DFT results

PBE gives cadmium zinc tungsten oxide (CdZnWO₄) in Pmc2₁, no. 26 (remark: doubtful) a DOS near E_F (about ±0.4 eV) of 0.399 states/eV per atom.
vdW-DF2 gives the Sr-Al compound Sr₅Al₉ in R3̄m, no. 166 (biaxially strained by +2% in the (0001) plane, cell otherwise fixed) a DOS near E_F (about ±0.4 eV) of 0.450 states/eV per atom.
PBE gives zirconium titanium nitride (Zr₂TiN₃) in C2/m, no. 12 a DOS near E_F (about ±0.4 eV) of 0.360 states/eV per atom and a total energy with respect to the C2/m configuration with 44% unlike-atom pairs of -4.854 meV/atom.
RPBE gives the Au-In-Sn compound Au₉In₂Sn in P3̄m1, no. 164 a DOS near E_F (about ±0.4 eV) of 0.325 states/eV per atom.
r2SCAN predicts that Nb₈CN₇ in C2/m, no. 12 (+1% uniaxial strain parallel to [100]) has a DOS near E_F (about ±0.4 eV) of 0.267 states/eV per atom, a strain energy of 1.564 meV/atom and a σ_uniaxial (tensile > 0) of 4.815 GPa.
rev-vdW-DF2 predicts that SnGe2Sb2Te6 in R3m has a DOS near E_F (about ±0.4 eV) of 0.212 states/eV per atom.
PBEsol gives tungsten molybdenum iridium oxide (WMoIrO₉) in P4mm, no. 99 (pressurized to 12 GPa) (remark: doubtful: the average over energy may be far from the value at the Fermi level itself, and can even change the other way) a DOS near E_F (about ±0.4 eV) of 0.261 states/eV per atom.
optB88-vdW gives In₄Al₂N₅Sb in Cm, no. 8 a DOS near E_F (about ±0.4 eV) of 0.228 states/eV per atom.